Ba3SrPa2O9 [C2]; r2SCAN+SOC; valence-band spin-splitting energy 38 meV; coefficient α of the SOC-induced valence-band spin splitting 0.28 eV Å; CB spin splitting 61 meV
EuNpO4 [C2/c]; r²SCAN; net magnetization 1.33 Bohr magnetons per atom
BeSnSb2 [I-42d]; r2SCAN+rVV10; mean atoms-in-molecules (AIM) charge on Be 1.46 e; mean atoms-in-molecules (AIM) charge on Sn 0.34 e; mean atoms-in-molecules (AIM) charge on Sb -0.90 e
Pt2GeO6 [C2/m]; r2SCAN+rVV10; number of electrons in occupied 5d states per Pt atom 7.6; centroid of the occupied Pt 5d PDOS (E_VBM = 0) -3.67 eV; number of electrons in occupied 4s states per Ge atom 0.7; centroid of the occupied Ge 4s PDOS (E_VBM = 0) -7.88 eV; number of electrons in occupied 4p states per Ge atom 0.9; centroid of the occupied Ge 4p PDOS (E_VBM = 0) -5.37 eV
BiAuOTe [P4/nmm]; r²SCAN; electron DOS mass mde 0.33 m₀; conduction-band effective DOS at room temperature 4.7e+18 cm⁻³; energy offset of the second conduction band from the first 0.13 eV; mh* 0.41 m₀; effective hole mass for density of states calculations 1.8 m₀; VB effective density of states at room temperature 6.2e+19 cm⁻³
FrUSe2 [P63/mmc]; r2SCAN+rVV10; DOS at the Fermi level (SOC included) 0.13 per eV per atom
LaYCu2GeSi [P3m1]; r²SCAN; CIE 1976 lightness 71; colour parameter a* 6; CIE b* 8; CIELAB chroma C* 10
Zr3Pd12Al [P4/mmm]; r²SCAN; Zr-4d N(EF) per eV per Zr atom 0.18; Pd-4d N(EF) per eV per Pd atom 0.034; Al-3p N(EF) per eV per Al atom 0.19
Zr2O [P312]; HSE; calculated band-gap energy 0.00 eV
Gd2Ag2SeS3 [Cm]; r²SCAN; energy above the hull (EAH) 24 meV atom⁻¹; cohesive energy 4.65 eV per atom; crystal density 6.34 g/cm³
Pd9Cu2Au [P4/mmm]; r²SCAN; bulk modulus 177 GPa
HfSnO4 [I41/a]; r2SCAN shifted to the HSE06 gap; long-wavelength limit of the optical refractive index n∞ 2.06; high-frequency dielectric constant ε∞ 4.26; real part of the complex refractive index at 589 nm 2.10; static electronic birefringence 0.070; Δn at 589 nm 0.075; Abbe coefficient 40
CaV4S8 [Cm]; r²SCAN; crystal density 3.10 g/cm³
Hf2Co3Zn2 [C2/m]; r²SCAN; number of electrons in occupied 5d states per Hf atom 3.4; band center ε_5d − EF of occupied Hf states -2.58 eV; number of electrons in occupied 3d states per Co atom 7.9; band center ε_3d − EF of occupied Co states -2.24 eV; number of electrons in occupied 3d states per Zn atom 9.9; band center ε_3d − EF of occupied Zn states -7.46 eV
LaRh2Al2 [P4/nmm]; r²SCAN; reflectance (λ = 450 nm) 57 %; reflectance (λ = 550 nm) 55 %; reflectance (λ = 633 nm) 52 %; reflectance (λ = 650 nm) 53 %
Y6TaO12 [R-3]; r2SCAN shifted to the HSE06 gap; calculated absorption onset relative to the band gap 0.04 eV; photon energy at which the direct absorption coefficient reaches 10 μm⁻¹ 1.82 eV; ideal PCE at 0.5 μm absorber thickness (direct transitions only) 27.6 %
La2MgIr4Ge3 [P-4m2]; r²SCAN; ratio of absorption cross-section to particle volume for a small sphere suspended in water at wavelengths of 400 to 700 nm 14 μm²/μm³; ratio of absorption cross-section to particle volume for a small sphere suspended in water at wavelengths of 700 to 1350 nm 5.8 μm²/μm³
PuHI2 [R3m]; r2SCAN+rVV10; energy above the hull (EAH) 0.0 meV atom⁻¹; cohesive energy 3.46 eV per atom; crystal density 7.46 g/cm³; DFT+SOC formation energy -1.191 eV per atom
Zr9C4O2 [P-3c1]; r²SCAN; mean atoms-in-molecules (AIM) charge on Zr 1.33 e; mean atoms-in-molecules (AIM) charge on C -2.24 e; mean atoms-in-molecules (AIM) charge on O -1.50 e
CuInTeS [Cc]; r2SCAN+rVV10; avg. Bader vol. (Cu) 15.5 Å³; avg. Bader vol. (In) 21.4 Å³; avg. Bader vol. (Te) 37.0 Å³; avg. Bader vol. (S) 26.1 Å³
CuMg7O8 [P4/mmm]; r²SCAN; number of electrons in occupied 3d states per Cu atom 9.3; band center ε_3d − EF of occupied Cu states -2.81 eV; number of electrons in occupied 2p states per O atom 5.5; band center ε_2p − EF of occupied O states -4.08 eV
YNi2Ga2 [P4/nmm]; r²SCAN; Vzz(Y) 3.27 ×10²¹ V/m²; EFG asymmetry parameter η at the Y site 0.00
C4H3Cl4O4Rb [P-1]; r2SCAN+rVV10; distance between the nearest hydrogen and oxygen atoms 1.07 angstrom; distance between the nearest hydrogen and carbon atoms 1.09 angstrom; distance between the nearest carbon and oxygen atoms 1.22 angstrom; distance between the nearest carbon and chlorine atoms 1.76 angstrom; distance between the nearest rubidium and oxygen atoms 2.89 angstrom
Cr2MoO8 [Cm]; HSE; calculated band-gap energy 2.71 eV
PbCdF6 [P-31c]; r²SCAN; electron DOS mass mde 0.61 m₀; conduction-band effective DOS at room temperature 1.2e+19 cm⁻³; energy offset of the second conduction band from the first 0.93 eV; mh* 3.1 m₀; effective hole mass for density of states calculations 9.2 m₀; VB effective density of states at room temperature 7e+20 cm⁻³
Ba3LaLuS6 [R-3c]; r2SCAN+rVV10; valence-band separation Ev1 − Ev2 0.00 eV
ScPdGa2 [Pnma]; r²SCAN; ratio of absorption cross-section to particle volume for a small sphere suspended in water at wavelengths of 400 to 700 nm 14 μm²/μm³; ratio of absorption cross-section to particle volume for a small sphere suspended in water at wavelengths of 700 to 1350 nm 4.8 μm²/μm³
ZrMoAl [Imma]; r²SCAN; avg. Bader vol. (Zr) 15.9 Å³; avg. Bader vol. (Mo) 23.8 Å³; avg. Bader vol. (Al) 13.9 Å³
Ag2RuO2F4 [C2/m]; r2SCAN+rVV10; average electron effective mass 4.10 m₀
Ba2Pt9Ga16 [Immm]; r²SCAN; number of electrons in occupied 4p states per Ga atom 2.1; band center ε_4p − EF of occupied Ga states -4.01 eV
Li2Sc(HPO4)(PO4) [P21]; r²SCAN; volume 10.6 Å3/atom
Mo5Re24 [I-43m]; r²SCAN; mean atoms-in-molecules (AIM) charge on Mo 0.72 e; mean atoms-in-molecules (AIM) charge on Re -0.15 e